DFT results

PBEsol+DMFT predicts that Pd2CuSn (P4/mmm, No. 123) has a largest long-lived d-shell local moment in the paramagnetic state of 0.015 Bohr magnetons, an instantaneous d-shell moment (maximum over sites) of 0.664 Bohr magnetons and a ratio of the quasiparticle effective mass to the band mass of 1.018. PBEsol+DMFT gives Ba2Mn2Rh2As3P (C2, No. 5) (3 GPa) a largest long-lived d-shell local moment in the paramagnetic state of 1.147 Bohr magnetons, an instantaneous d-shell moment (maximum over sites) of 2.324 Bohr magnetons and a ratio of the quasiparticle effective mass to the band mass of 1.979. PBEsol+DMFT predicts that Rb2PdH6 (Fm-3m, No. 225) (biaxially strained by -1% in the (001) plane) has a largest long-lived d-shell local moment in the paramagnetic state of 0.018 Bohr magnetons and an instantaneous d-shell moment (maximum over sites) of 0.835 Bohr magnetons. PBEsol+DMFT predicts that FeAg7 (I4/mmm, No. 139) has a largest long-lived d-shell local moment in the paramagnetic state of 2.830 Bohr magnetons and an instantaneous d-shell moment (maximum over sites) of 2.888 Bohr magnetons. PBEsol+DMFT gives VMoB2 (Amm2, No. 38) a largest long-lived d-shell local moment in the paramagnetic state of 0.142 Bohr magnetons, an instantaneous d-shell moment (maximum over sites) of 1.763 Bohr magnetons and a ratio of the quasiparticle effective mass to the band mass of 1.152. PBEsol+DMFT gives NiPtF6 (P312, No. 149) a largest long-lived d-shell local moment in the paramagnetic state of 1.908 Bohr magnetons and an instantaneous d-shell moment (maximum over sites) of 1.934 Bohr magnetons. PBEsol+DMFT gives Co6CAs2 (P-31m, No. 162) (10 GPa) a largest long-lived d-shell local moment in the paramagnetic state of 0.328 Bohr magnetons, an instantaneous d-shell moment (maximum over sites) of 1.452 Bohr magnetons and a ratio of the quasiparticle effective mass to the band mass of 1.669. PBEsol+DMFT predicts that Hf8NiCo3 (P4/mmm, No. 123) (biaxially strained by +1.5% in the (001) plane) has a largest long-lived d-shell local moment in the paramagnetic state of 0.592 Bohr magnetons, an instantaneous d-shell moment (maximum over sites) of 1.515 Bohr magnetons and a ratio of the quasiparticle effective mass to the band mass of 1.575. PBEsol+DMFT gives Ni7Mg (Fm-3m, No. 225) (biaxially strained by +0.5% in the (001) plane) a largest long-lived d-shell local moment in the paramagnetic state of 0.266 Bohr magnetons, an instantaneous d-shell moment (maximum over sites) of 1.029 Bohr magnetons and a ratio of the quasiparticle effective mass to the band mass of 2.150. PBEsol+DMFT predicts that FePt3Pd12 (P4/mmm, No. 123) (2.5 GPa) has a largest long-lived d-shell local moment in the paramagnetic state of 3.087 Bohr magnetons and an instantaneous d-shell moment (maximum over sites) of 3.194 Bohr magnetons. PBEsol+DMFT gives TiSe2 (Pnma, No. 62) a largest long-lived d-shell local moment in the paramagnetic state of 0.032 Bohr magnetons, an instantaneous d-shell moment (maximum over sites) of 1.473 Bohr magnetons and a ratio of the quasiparticle effective mass to the band mass of 1.100. PBEsol+DMFT gives FeNi3 (I4/mmm, No. 139) a largest long-lived d-shell local moment in the paramagnetic state of 2.511 Bohr magnetons and an instantaneous d-shell moment (maximum over sites) of 2.737 Bohr magnetons. PBEsol+DMFT gives LuMn6Se8 (Fm-3m, No. 225) (ε = +2% along [111], all other strain components zero) (remark: not the ground state) a largest long-lived d-shell local moment in the paramagnetic state of 4.292 Bohr magnetons and an instantaneous d-shell moment (maximum over sites) of 4.354 Bohr magnetons. PBEsol+DMFT gives B11 TiAu (P4/nmm) a largest long-lived d-shell local moment in the paramagnetic state of 0.136 Bohr magnetons, an instantaneous d-shell moment (maximum over sites) of 1.659 Bohr magnetons and a ratio of the quasiparticle effective mass to the band mass of 1.155. PBEsol+DMFT predicts that Zr3Ru2Fe (P4/mmm, No. 123) (12 GPa) has a largest long-lived d-shell local moment in the paramagnetic state of 0.312 Bohr magnetons, an instantaneous d-shell moment (maximum over sites) of 1.691 Bohr magnetons and a ratio of the quasiparticle effective mass to the band mass of 1.307. PBEsol+DMFT predicts that Ti3VC2P2 (P-3m1) has a largest long-lived d-shell local moment in the paramagnetic state of 0.154 Bohr magnetons, an instantaneous d-shell moment (maximum over sites) of 1.786 Bohr magnetons and a ratio of the quasiparticle effective mass to the band mass of 1.127. PBEsol+DMFT gives YRuPO (P4/nmm) (+0.5% biaxial strain in the (001) plane) a largest long-lived d-shell local moment in the paramagnetic state of 0.055 Bohr magnetons, an instantaneous d-shell moment (maximum over sites) of 1.442 Bohr magnetons and a ratio of the quasiparticle effective mass to the band mass of 1.085. PBEsol+DMFT predicts that Co3PtCu4 (P2/m, No. 10) (biaxially strained by -0.8% in the (001) plane) has a largest long-lived d-shell local moment in the paramagnetic state of 1.279 Bohr magnetons, an instantaneous d-shell moment (maximum over sites) of 1.755 Bohr magnetons and a ratio of the quasiparticle effective mass to the band mass of 3.538. PBEsol+DMFT gives Mn3FePd4 (P4/mmm, No. 123) (remark: not the ground state) a largest long-lived d-shell local moment in the paramagnetic state of 3.952 Bohr magnetons and an instantaneous d-shell moment (maximum over sites) of 4.042 Bohr magnetons. PBEsol+DMFT predicts that ZrW2MoC4 (C2/m, No. 12) has a largest long-lived d-shell local moment in the paramagnetic state of 0.158 Bohr magnetons, an instantaneous d-shell moment (maximum over sites) of 1.737 Bohr magnetons and a ratio of the quasiparticle effective mass to the band mass of 1.052. PBEsol+DMFT gives MgTi2B6 (P6/mmm, No. 191) a largest long-lived d-shell local moment in the paramagnetic state of 0.045 Bohr magnetons, an instantaneous d-shell moment (maximum over sites) of 1.550 Bohr magnetons and a ratio of the quasiparticle effective mass to the band mass of 1.078. PBEsol+DMFT gives Fe2CoNiGe8 (Immm, No. 71) (biaxially strained by +1.6% in the (010) plane) a largest long-lived d-shell local moment in the paramagnetic state of 0.527 Bohr magnetons, an instantaneous d-shell moment (maximum over sites) of 1.712 Bohr magnetons and a ratio of the quasiparticle effective mass to the band mass of 1.679. PBEsol+DMFT gives Au2MnSiSe4 (I-42m, No. 121) a largest long-lived d-shell local moment in the paramagnetic state of 4.779 Bohr magnetons and an instantaneous d-shell moment (maximum over sites) of 4.803 Bohr magnetons. PBEsol+DMFT predicts that Ta3Mn8Hg (P3m1, No. 156) has a largest long-lived d-shell local moment in the paramagnetic state of 0.725 Bohr magnetons, an instantaneous d-shell moment (maximum over sites) of 2.113 Bohr magnetons and a ratio of the quasiparticle effective mass to the band mass of 1.585.